| Crystal | Space group | Method | Result |
|---|---|---|---|
| KGdPdO3 (potassium gadolinium palladium oxide) | C2/m | DFT (r2SCAN) | 4d-projected electron count per Pd site in the occupied bands 8.5; normalized first moment of the occupied Pd 4d projected density of states about the VBM -2.46 eV; 2p-projected electron count per O site in the occupied bands 5.0; normalized first moment of the occupied O 2p projected density of states about the VBM -2.94 eV |
| intermetallic ScRhCuZn | I-4m2 | DFT (r2SCAN) | 3d-projected electron count per Sc site in the occupied bands 2.0; centroid of the occupied Sc 3d PDOS (EF = 0) -2.53 eV; 4d-projected electron count per Rh site in the occupied bands 8.6; centroid of the occupied Rh 4d PDOS (EF = 0) -2.59 eV; 3d-projected electron count per Cu site in the occupied bands 9.7; centroid of the occupied Cu 3d PDOS (EF = 0) -3.53 eV |
| intermetallic PdCuZnIn | F-43m | DFT (r2SCAN) | 4d-projected electron count per Pd site in the occupied bands 9.5; centroid of the occupied Pd 4d PDOS (EF = 0) -3.48 eV; 3d-projected electron count per Cu site in the occupied bands 9.8; centroid of the occupied Cu 3d PDOS (EF = 0) -3.33 eV; 3d-projected electron count per Zn site in the occupied bands 10; centroid of the occupied Zn 3d PDOS (EF = 0) -7.69 eV |
| NiCl6F2 | C2/m | r2SCAN+U+rVV10 | 3d-projected electron count per Ni site in the occupied bands 8.1; centroid of the occupied Ni 3d PDOS (EF = 0) -2.51 eV; 3p-projected electron count per Cl site in the occupied bands 4.9; centroid of the occupied Cl 3p PDOS (EF = 0) -2.82 eV; 2p-projected electron count per F site in the occupied bands 5.7; centroid of the occupied F 2p PDOS (EF = 0) -2.98 eV |
| Ba2Ti3Ta4O18 | P21/c | DFT (r2SCAN) | 2p-projected electron count per O site in the occupied bands 4.9; normalized first moment of the occupied O 2p projected density of states about the VBM -2.07 eV |
| MgAlF6 | Fm-3m | DFT (r2SCAN) | 3p-projected electron count per Al site in the occupied bands 0.4; centroid of the occupied Al 3p PDOS (EF = 0) -2.96 eV; 2p-projected electron count per F site in the occupied bands 5.6; centroid of the occupied F 2p PDOS (EF = 0) -1.76 eV |
| Zn2Sn3O8 (zinc tin oxide) | C2/m | DFT (r2SCAN) | 3d-projected electron count per Zn site in the occupied bands 10; normalized first moment of the occupied Zn 3d projected density of states about the VBM -4.20 eV; 5s-projected electron count per Sn site in the occupied bands 0.7; normalized first moment of the occupied Sn 5s projected density of states about the VBM -6.40 eV; 5p-projected electron count per Sn site in the occupied bands 0.9; normalized first moment of the occupied Sn 5p projected density of states about the VBM -3.80 eV |
| MoCrNi2 | I4/mmm | DFT (r2SCAN) | 4d-projected electron count per Mo site in the occupied bands 5.4; centroid of the occupied Mo 4d PDOS (EF = 0) -3.05 eV; 3d-projected electron count per Cr site in the occupied bands 5.1; centroid of the occupied Cr 3d PDOS (EF = 0) -2.19 eV; 3d-projected electron count per Ni site in the occupied bands 8.8; centroid of the occupied Ni 3d PDOS (EF = 0) -2.32 eV |
| SrIrF6 (strontium iridium fluoride) | P-1 | DFT (r2SCAN) | 5d-projected electron count per Ir site in the occupied bands 6.4; normalized first moment of the occupied Ir 5d projected density of states about the VBM -3.20 eV; 2p-projected electron count per F site in the occupied bands 5.6; normalized first moment of the occupied F 2p projected density of states about the VBM -4.50 eV |
| C16H20N2O2 | P21 | r2SCAN+rVV10 | 2p-projected electron count per N site in the occupied bands 3.2; normalized first moment of the occupied N 2p projected density of states about the VBM -6.16 eV |
| Na2ScTiS4 (sodium scandium titanium sulfide) | P2/m | DFT (r2SCAN) | 3d-projected electron count per Sc site in the occupied bands 1.6; 3d-projected electron count per Ti site in the occupied bands 2.6; normalized first moment of the occupied Ti 3d projected density of states about the VBM -2.75 eV; 3p-projected electron count per S site in the occupied bands 5.0; normalized first moment of the occupied S 3p projected density of states about the VBM -3.58 eV |
| Rb3CuCd2Cl9 (rubidium copper cadmium chloride) | C2/m | r2SCAN+U+rVV10 | 3p-projected electron count per Cl site in the occupied bands 5.7; normalized first moment of the occupied Cl 3p projected density of states about the VBM -1.63 eV |
| Ba3PdSb2 (barium palladium antimonide) | Pnma | r2SCAN+rVV10 | 5p-projected electron count per Ba site in the occupied bands 6.0; normalized first moment of the occupied Ba 5p projected density of states about the VBM -13.78 eV; 4d-projected electron count per Pd site in the occupied bands 9.6; normalized first moment of the occupied Pd 4d projected density of states about the VBM -2.39 eV; 5s-projected electron count per Sb site in the occupied bands 1.8; normalized first moment of the occupied Sb 5s projected density of states about the VBM -8.51 eV |
| AgWO4 (silver tungsten oxide) | P2/c | DFT (r2SCAN) | 4d-projected electron count per Ag site in the occupied bands 9.4; normalized first moment of the occupied Ag 4d projected density of states about the VBM -2.85 eV; 5d-projected electron count per W site in the occupied bands 3.1; normalized first moment of the occupied W 5d projected density of states about the VBM -4.74 eV; 2p-projected electron count per O site in the occupied bands 4.8; normalized first moment of the occupied O 2p projected density of states about the VBM -3.27 eV |
| BaCu3 | Pmmn | DFT (r2SCAN) | 5p-projected electron count per Ba site in the occupied bands 6.0; centroid of the occupied Ba 5p PDOS (EF = 0) -14.16 eV; 3d-projected electron count per Cu site in the occupied bands 9.8; centroid of the occupied Cu 3d PDOS (EF = 0) -3.03 eV |
| O2 Se1 Y2 | P63/mmc | DFT (r2SCAN) | 4d-projected electron count per Y site in the occupied bands 1.4; normalized first moment of the occupied Y 4d projected density of states about the VBM -3.49 eV; 2p-projected electron count per O site in the occupied bands 4.9; normalized first moment of the occupied O 2p projected density of states about the VBM -3.47 eV; 4p-projected electron count per Se site in the occupied bands 4.8; normalized first moment of the occupied Se 4p projected density of states about the VBM -1.86 eV |